Simulation summary

crystal; space group; theory; largest longitudinal e [C/m²]; largest longitudinal d [pC/N]; largest shear d [pC/N]; size of hydrostatic d [pC/N]; largest longitudinal g [mV m/N]; largest thickness coupling k2 [%]
PtO2 (platinum oxide); P6_3mc, No. 186; r²SCAN+rVV10 and r²SCAN; 0.09; 1.9; 5.1; 0.6; 25.7; 0.1
RbGe3NbO9; P-6c2, No. 188; DFT-r2SCAN; 0.03; 0.3; 0.6; 0.0; 4.0; 0.0